With r2SCAN+rVV10, we obtain for the rhombohedral BaTiO3(11-20)/tetragonal ZnSnP2(110) interface a work of separation of 1.14 J m-2, a shortest nearest-neighbor distance across the interface of 2.09 angstrom and an interfacial dipole of -1.93 eV. Calculations on the hexagonal SrAg5(0001)/tetragonal InGaP2(100) [zincblende (110)] interface with r2SCAN+rVV10 yield a shortest nearest-neighbor distance across the interface of 2.65 angstrom and an interfacial dipole of -0.90 eV. With DFT-r2SCAN, we obtain for crystalline TiZrN2 on amorphous ZrO2 (remark: a learned potential made the glass; this method failed its lab check) a metal gate effective work function of 3.536 eV. Calculations on a SrSi contact on Si(100), with Sc segregated at the interface with r2SCAN with HSE06 band edges (remark: this method failed its lab check) yield a Schottky barrier Φ_n of 0.30 eV and a Schottky barrier Φ_p of 0.82 eV. With r2SCAN+rVV10, we obtain for V(110) on HfN(001) (rock salt structure) a work of separation of 3.91 J m-2, a W_ad (capped at 2γ_metal) of 3.91 J m-2, a contact angle θ of 70 ° and an interfacial separation of 2.23 angstrom. With DFT-r2SCAN, we obtain for aluminum replacing silicon at the interface between MoSi2(110) and Si(001) (1.12·10¹⁴ at./cm²) (remark: an idealized interface; this method failed its lab check) a site energy w.r.t. the main interface site (substitutional, bulk-like Si) of 1.48 eV, an energy at the substitutional site in the seventh Si atomic layer relative to the main interface site of 1.41 eV, an energy at the substitutional site in the third Si atomic layer relative to the main interface site of 0.62 eV, a site energy w.r.t. the main interface site (substitutional, 1st Si atomic layer) of 0.50 eV, a ΔE (substituting for Si in MoSi2 atomic layer 2, relative to the main interface site) of 0.00 eV and an energy difference ΔE (Si site in the bulk-like region of MoSi2 minus main interfacial site) of 0.38 eV. With DFT-r2SCAN, we obtain for largely disordered Ca3W in contact with ZrO2, with 7 interfacial O atoms per nm² (remark: a learned potential made the glass; this method failed its lab check) a metal gate effective work function of 3.311 eV. With HSE06 + SOC, we obtain for the InGaP (In content 18.75%)–AlGaAs (Al content 75%) heterointerface, (001) orientation, at the in-plane lattice constant of Al0.4375Ga0.5625As an electron barrier from In0.1875Ga0.8125P into Al0.75Ga0.25As of 0.066 eV, a hole barrier from In0.1875Ga0.8125P into Al0.75Ga0.25As of 0.073 eV, a calculated band gap E_g of In0.1875Ga0.8125P of 1.831 eV and a calculated band gap E_g of Al0.75Ga0.25As of 1.970 eV. Calculations on the fcc Pt(111)/tetragonal InBi(102) interface with r2SCAN+rVV10 yield a work of separation of 2.31 J m-2, a shortest nearest-neighbor distance across the interface of 2.66 angstrom and a ΔΦ (Pt relative to InBi) of 1.63 eV. Calculations on In(101)/B2O3(01−11) with r2SCAN+rVV10 (remark: this method failed a lab check: a work of adhesion's change between two substrates) yield a work of separation of 0.24 J m-2, a W_ad (capped at 2γ_metal) of 0.24 J m-2 and a contact angle θ of 122 °. Calculations on the tetragonal BaSe3(001)/cubic SrTe(100) interface with r2SCAN+rVV10 yield a work of separation of 0.35 J m-2, a shortest nearest-neighbor distance across the interface of 2.99 angstrom and an interfacial dipole of 0.58 eV. Calculations on the orthorhombic ZrPtGe(001)/orthorhombic Ba2ZnSb2(110) interface with r2SCAN+rVV10 yield a shortest nearest-neighbor distance across the interface of 2.68 angstrom and an interfacial dipole of 2.48 eV.